First-principles data

Formula & Symmetry & Theory & ε″ (interband, 0.5 eV) & ε″ (interband, 0.75 eV) & ε″ (interband, 1 eV) & ε″ (interband, 1.25 eV) & ε″ (interband, 1.5 eV) & ε″ (interband, 2 eV) \\
\hline
trigonal AcScPd₂Ga₂ & P3̄m1 & r2SCAN meta-GGA & 64 & 52 & 31 & 25 & 19 & 10 \\
trigonal Ag₇Au₃Zn & P3m1 & r2SCAN meta-GGA & 151 & 58 & 33 & 21 & 12 & 5.1 \\
hexagonal Ba₂Sr₃Al₅Sn & P6̄m2 & r2SCAN meta-GGA & 13 & 18 & 24 & 21 & 24 & 20 \\
orthorhombic Ba₃YTe₄ & Cmmm & r2SCAN+rVV10 & 0.56 & 1.5 & 0.69 & 0.50 & 0.57 & 0.27 \\